Computed values

At the LDA level, a Pb atom occupying an In lattice site in rhombohedral InAl<sub>3</sub> (#166) (biaxial ε<sub>∥</sub> = -1.5% on (111), doping level 1/9) shows a density of states within about 0.4 eV of the Fermi level of 0.430 states/eV per atom.
According to GGA-PBEsol, the (1 0 0) surface of orthorhombic ZnGeN<sub>2</sub> (#33) (slab thickness = 8.2 Å) has a surface energy of 1.7 J/m2.
According to r²SCAN+D3(BJ), a two-dimensional structure of CdI2-type MgI<sub>2</sub> (3-layer-thick film) has an electron affinity of 2.5 eV.
According to GGA-PBE, monoclinic Bi<sub>2</sub>Sb<sub>2</sub>Se<sub>3</sub>Te<sub>3</sub> (#6) has a lattice constant a of 7.375 Å, a lattice constant b of 4.254 Å, a lattice constant c of 10.96 Å, a density of 6.360 g/cm³, a mean distance to the nearest neighbour of 2.923 Å and a β of the conventional cell of 103.4 °.
At the GGA-PBE level, monoclinic Li<sub>8</sub>BC<sub>7</sub> (#12) (long dopant–dopant distance) shows a net spin moment of the cell of 2 μB and a largest spin moment on one atom of 0.597 μB.
At the r²SCAN level, the (1 1 0) surface of tetragonal TaTiC<sub>2</sub> (#123) (slab thickness = 13.3 Å) shows a calculated band gap of 0.0 eV.
According to LDA, a Cl atom occupying a Se lattice site (site 3 of 4) in a sheet of CrTa<sub>3</sub>Se<sub>8</sub> (sublattice concentration 1/24) (remark: doubtful) has a substitution energy of -1.1 eV.
At the RPBE level, a (100) surface slab of InSb (about 12 Å thick, with phosphorus in place of the outermost antimony) shows a work function of 4.2 eV.
At the PBEsol+D3(BJ) level, the (1 0 0) surface of alpha-PbO2-type SnO<sub>2</sub> (#60) (slab thickness = 9.6 Å) (remark: doubtful: it includes the strain energy of another functional's geometry) shows a surface energy of 1.9 J/m2.
According to GGA-PBE, a neutral Te monovacancy (site 1 of 3) in a sheet of Bi<sub>4</sub>SeTe<sub>5</sub> (20-atom supercell) (remark: doubtful) has an ionization energy of 4.8 eV.
At the LDA level, a sheet of SiC (P-6m2) (3 layers) shows an electron affinity of 3.2 eV. Experiment gives SiC (4H, P63mc) an electron affinity of 3.4 eV.
According to r²SCAN+D4, the (0 0 1) surface of cubic Al (#225) (slab thickness = 10.0 Å) has a calculated band gap of 0.0 eV. In experiments on bulk Al (Fm-3m), the band gap is 0 eV (a metal, no gap).
According to HSE, the (11-20) surface of rhombohedral HgCdTe<sub>2</sub> (#160) (slab thickness = 6.9 Å) has an ionization energy of 5.5 eV.
According to GGA-PBEsol, trigonal SnGe<sub>2</sub>SSe<sub>2</sub> (#156) has a bulk modulus of 49 GPa.
According to HSEsol, the (0 1 0) surface of monoclinic Sc<sub>2</sub>InBN<sub>4</sub> (#8) (slab thickness = 8.6 Å) (remark: doubtful: the cells may differ in a second way, such as a distortion that only some of them made, so their differences needn't come from the stated change) has an ionization energy of 4.7 eV.
According to GGA-PBE, orthorhombic TiZrPbSrO<sub>6</sub> (#25) has a transverse speed of sound in a polycrystal of 2.672 km/s and an elastic Debye temperature of 369.9 K.